compound & system & method & remark & result \\
\hline
the reaction H2* → 2 H* on Ni(111) & - & rev-vdW-DF2 & this method missed its lab check; it probably has a faster way to split & activation barrier relative to the adsorbed reactant 0.07 eV; TS energy vs. gas-phase reactant -0.19 eV \\
elementary step CHC(O)O* + * → CO2* + CH* on Rh(111) & - & optB88-vdW//rev-vdW-DF2 & the same calculation in rev-vdW-DF2 missed its lab check & activation barrier relative to the adsorbed reactant 0.42 eV \\
the reaction Ta(HI)(NH)* → Ta(NH)* + HI* on N-terminated ε-TaN(10-11) & - & RPBE//rev-vdW-DF2 & - & activation barrier relative to the adsorbed reactant 0.91 eV \\
the reaction cyclo[CCCHCHCH]* → CHCHCHCC* on Si-terminated CoSi2(111) & - & r2SCAN+rVV10//rev-vdW-DF2 & the same calculation in rev-vdW-DF2 missed its lab check & activation barrier relative to the adsorbed reactant 1.63 eV \\
elementary step COH* + * → OH* + C* on Ru(10-15) & - & RPBE//rev-vdW-DF2 & - & activation barrier relative to the adsorbed reactant 0.52 eV \\
loss of one Br atom from adsorbed AlHBr2 to the W(110) surface, leaving AlHBr* and Br* & - & optB88-vdW//rev-vdW-DF2 & the same calculation in rev-vdW-DF2 missed its lab check; the saddle is mainly another motion than the bond's breaking & activation barrier relative to the adsorbed reactant 0.02 eV; TS energy vs. gas-phase reactant -2.88 eV \\
Al–N(CH3)2 bond scission in Al(N(CH3)2)2Cl* yielding Al(N(CH3)2)Cl* and N(CH3)2* on the Al/Ir-terminated IrAl(110) slab & - & RPBE//rev-vdW-DF2 & - & activation barrier relative to the adsorbed reactant 0.79 eV; TS energy vs. gas-phase reactant -0.53 eV \\
loss of one I atom from adsorbed Al(CH3)3I to the Mo(111) surface, leaving Al(CH3)3* and I* & - & optB88-vdW//rev-vdW-DF2 & the same calculation in rev-vdW-DF2 missed its lab check & activation barrier relative to the adsorbed reactant 0.20 eV \\
the reaction Sc(cyclo[CCHCHCHCH])(Cp)* → Sc(Cp)* + cyclo[CCHCHCHCH]* on Al/Sc-terminated Al3Sc(111) & - & RPBE//rev-vdW-DF2 & DFT didn't follow the whole path & activation barrier relative to the adsorbed reactant 0.98 eV \\
reaction Mo(C6H6)2* → Mo(cyclo[CCHCHCHCHCH])(C6H6)* + H* on Mo/N-terminated β-Mo2N(001) & - & RPBE//rev-vdW-DF2 & the reactant is unbound in this method, so this means little & activation barrier relative to the adsorbed reactant 0.35 eV \\
AlI2(a) → AlI(a) + I(a) on NiAl(110)-Al/Ni & - & r2SCAN+rVV10//rev-vdW-DF2 & the same calculation in rev-vdW-DF2 missed its lab check & activation barrier relative to the adsorbed reactant 0.07 eV \\
decomposition of adsorbed cyclo[C(CH)CCHCHCH] to adsorbed cyclo[C(CH)CCCHCH] and adsorbed H on Si-terminated IrSi(011) (cell axes b < a < c) & - & r2SCAN+rVV10//rev-vdW-DF2 & the same calculation in rev-vdW-DF2 missed its lab check & activation barrier relative to the adsorbed reactant 1.40 eV \\
fragmentation of adsorbed Ta(CH3)3Cl2 into Ta(CH3)2Cl2 and CH3 adspecies on Si-terminated TaSi2(10-12) & - & rev-vdW-DF2 & this method missed its lab check & activation barrier relative to the adsorbed reactant 0.30 eV; TS energy vs. gas-phase reactant -0.95 eV \\
reaction cyclo[C(CHCH3)CCCHCH]* → cyclo[C(CHCH2)CCCHCH]* + H* on Si-terminated NiSi2(111) & - & r2SCAN+rVV10//rev-vdW-DF2 & the same calculation in rev-vdW-DF2 missed its lab check & activation barrier relative to the adsorbed reactant 1.21 eV \\
the reaction Si3H8* → SiH3SiH2SiH2* + H* on Si-terminated C54-TiSi2(111) & - & r2SCAN+rVV10//rev-vdW-DF2 & the same calculation in rev-vdW-DF2 missed its lab check; it probably has a faster way to split & activation barrier relative to the adsorbed reactant 0.17 eV; TS energy vs. gas-phase reactant -0.65 eV \\
splitting of adsorbed H2 into 2 adsorbed hydrogen atoms on the silicon-terminated (112) face of tetragonal MoSi2 already carrying 9.7 hydrogen atoms per square nanometer & 1.24 nm² of surface per periodic cell & optB88-vdW//rev-vdW-DF2 & the same calculation in rev-vdW-DF2 missed its lab check on clean surfaces' barriers; the barrier may be too high, as the path starts above the reactants' lowest state; the surface itself rearranges; the layer rearranges into a higher form than its reference, and a lower one may exist; DFT didn't follow the whole path & activation barrier relative to the adsorbed reactant 1.36 eV; TS energy vs. gas-phase reactant 1.26 eV \\
reaction Al(Me-amd)Cl* → Al(Me-amd)* + Cl* on Al-terminated θ-CuAl2(001) & Me-amd: N,N'-dimethylacetamidinate & rev-vdW-DF2 & this method missed its lab check & activation barrier relative to the adsorbed reactant 0.75 eV \\
CHCHCHC(a) → CCHCHC(a) + H(a) on TiN(100)-N/Ti & - & rev-vdW-DF2 & this method missed its lab check & activation barrier relative to the adsorbed reactant 1.41 eV \\
transfer of one chlorine atom from SiH3Cl* to the surface, leaving SiH3*, on Ni/Si-terminated NiSi(111) with Si preadsorbed at an areal density of 2.6 nm⁻² & 1.16 nm² of surface per periodic cell & r2SCAN+rVV10//rev-vdW-DF2 & the same calculation in rev-vdW-DF2 missed its lab check on clean surfaces' barriers; the path may rise further; only an estimate, as no saddle converged & activation barrier relative to the adsorbed reactant 0.49 eV; reverse reaction barrier with respect to separately adsorbed products 1.39 eV; TS energy vs. gas-phase reactant 0.15 eV \\
the reaction cyclo[CH2CH2CH2CH2CH2]* → cyclo[CH2CH2CH2CH2CH]* + H* on Ru/Si-terminated CsCl-type RuSi(110) & - & r2SCAN+rVV10//rev-vdW-DF2 & the same calculation in rev-vdW-DF2 missed its lab check & activation barrier relative to the adsorbed reactant 1.09 eV; TS energy vs. gas-phase reactant 0.44 eV \\
loss of one H atom from adsorbed SiHCl2 to the Cu(111) surface, leaving SiCl2* and H* & - & optB88-vdW//rev-vdW-DF2 & the same calculation in rev-vdW-DF2 missed its lab check & activation barrier relative to the adsorbed reactant 0.27 eV \\
PF2_ads → PF_ads + F_ads on aluminum-terminated RuAl(100) & - & optB88-vdW//rev-vdW-DF2 & the same calculation in rev-vdW-DF2 missed its lab check; further bonds break past the saddle & activation barrier relative to the adsorbed reactant 0.16 eV \\
IrF* dissociation to Ir* and F* on Ir(111) at a preadsorbed C coverage of 3.9 nm⁻² & 1.03 nm² of surface per periodic cell & optB88-vdW//rev-vdW-DF2 & the same calculation in rev-vdW-DF2 missed its lab check on clean surfaces' barriers; the saddle has no imaginary mode on a rigid slab; the layer rearranges into a higher form than its reference, and a lower one may exist; the search may have missed a lower arrangement of the layer & activation barrier relative to the adsorbed reactant 1.66 eV; reverse reaction barrier with respect to separately adsorbed products 0.31 eV; coverage-induced shift of the transition-state energy from its clean-surface value, both relative to the gas phase 0.31 eV \\
cyclo[C(CH3)(SiH)CHCHCHCH]* decomposition to adsorbed methylcyclopentadienyl and SiH* over Si-terminated PtSi(011) (indexed with b < a < c) & - & r2SCAN+rVV10//rev-vdW-DF2 & the same calculation in rev-vdW-DF2 missed its lab check & activation barrier relative to the adsorbed reactant 0.68 eV \\